Computed values

We ran HSE06 on r2SCAN geometries on a Ga atom (bonded to 4 O; 3.31 Å from the defect) at an O vacancy holding one H (charge -1; as H on metal; the missing O was bonded to 2 In and 1 Ga; nearest metals In at 1.4 Å, In at 1.8 Å, Ga at 2.3 Å, Zn at 3.4 Å and Zn at 3.4 Å) in In-Ga-Zn oxide (amorphous, 1:3:2 metal atomic ratio) (remark: such values missed their lab check; a learned potential made the glass; metals trap two of the electrons, and in HSE06 such forms are almost never as stable as charge +1) and found that its ⁷¹Ga quadrupole coupling constant (C_Q) is 18.2 MHz.
We ran LAK on r2SCAN geometries on a Ga atom (bonded to 4 O; 3.77 Å from the defect) at an O vacancy holding one H (charge -1; as H on metal; the missing O was bonded to 2 Ga and 2 Zn; nearest metals Ga at 1.4 Å, Ga at 1.7 Å, Ga at 2.1 Å, Ga at 3.0 Å and Ga at 3.6 Å) in amorphous Ga-Zn-O with Ga:Zn = 5:1 (remark: such values missed their lab check; a learned potential made the glass; metals trap two of the electrons, and in HSE06 such forms are almost never as stable as charge +1) and found that its ⁷¹Ga quadrupole coupling constant (C_Q) is 14.7 MHz.
We ran LAK on r2SCAN geometries on a Ga atom (bonded to 4 O at 1.80 to 1.94 Å) in a-InGaZnO4 (low density, 5.24 g/cc) (quenched, defect-free, sample ID 2) (remark: such values missed their lab check; a learned potential made the glass; the sign means little, as η is near 1) and found that its ⁷¹Ga quadrupole coupling constant (C_Q) is 20.6 MHz.
When a Ga atom (bonded to 4 O; 3.82 Å from the defect) at interstitial H (charge -1; as a hydroxyl; nearest metals Ga at 2.4 Å, Zn at 2.4 Å, Ga at 2.7 Å, Ga at 2.9 Å and Ga at 2.9 Å) in amorphous Ga-Zn-O with Ga:Zn = 2:1 is calculated with LAK on r2SCAN geometries (remark: such values missed their lab check; a learned potential made the glass; metals trap two of the electrons, and in HSE06 such forms are almost never as stable as charge +1; includes a lasting rearrangement of the glass), the ⁷¹Ga quadrupole coupling constant (C_Q) is 15.9 MHz.
When a Ga atom (bonded to 5 O at 1.92 to 1.97 Å) in amorphous Ga2O3 (quenched, defect-free, sample ID 4) is calculated with DFT-r2SCAN (remark: such values missed their lab check; a learned potential made the glass), the ⁷¹Ga quadrupole coupling constant (C_Q) is 16.3 MHz and the EFG asymmetry parameter η is 0.37.
When a Ga atom (neighbours O at 1.83, 1.83 and 1.84 Å; H at 1.63 Å; nearest metal Ga at 2.79 Å; 1.63 Å from the defect) at an O vacancy holding one H (charge +1; as H on metal; the missing O was bonded to 2 Ga and 2 Zn; nearest metals Ga at 1.8 Å, Zn at 2.0 Å, Ga at 2.5 Å, Zn at 2.7 Å and Zn at 2.9 Å) in amorphous Ga-Zn-O with Ga:Zn = 1:1 is calculated with HSE06 on r2SCAN geometries (remark: such values missed their lab check; a learned potential made the glass), the ⁷¹Ga quadrupole coupling constant (C_Q) is -17.1 MHz and the EFG asymmetry parameter η is 0.42.
We ran DFT-r2SCAN on a Ga atom (bonded to 4 O; 3.35 Å from the defect) at an O vacancy (charge +2; the missing O was bonded to 3 In; nearest metals In at 2.3 Å, In at 2.5 Å, In at 2.7 Å, Ga at 3.3 Å and Ga at 3.9 Å) in In-Ga-Zn oxide (amorphous, 1:2:1 metal atomic ratio) (remark: such values missed their lab check; a learned potential made the glass; the sign means little, as η is near 1) and found that its ⁷¹Ga quadrupole coupling constant (C_Q) is 10.3 MHz and its EFG asymmetry parameter η is 0.97.
When a Ga atom (bonded to 4 O; 2.39 Å from the defect) at interstitial H (charge -1; as H on metal; nearest metals Ga at 1.6 Å, Ga at 2.4 Å, Zn at 2.5 Å, Zn at 3.0 Å and In at 3.5 Å) in In-Ga-Zn oxide (amorphous, 2:2:1 metal atomic ratio) is calculated with DFT-r2SCAN (remark: such values missed their lab check; a learned potential made the glass; usually not the lowest form at this charge; includes a lasting rearrangement of the glass), the ⁷¹Ga quadrupole coupling constant (C_Q) is 26.7 MHz and the EFG asymmetry parameter η is 0.81.